First-principles data

[harmonic transition-state theory on optB88-vdW//rev-vdW-DF2] the reaction Si2H6* → 2 SiH3* on Ru(0001) precovered with 1.9 acac per nm², 1.59 nm² cell, acac: acetylacetonate (remark: the same calculation in rev-vdW-DF2 missed its lab check on clean surfaces' barriers; a bond is so stretched that an adsorbate may be little more than its pieces; the barrier may be too high, as the path starts above the reactants' lowest state; an earlier saddle may be higher): log10 of the backward rate constant in s⁻¹ (300 °C, per site at unit coverages) = 2.0